KCa2Cd2As3 in R-3m / DFT (PBEsol) / mean atomic volume: 28.6 A^3/atom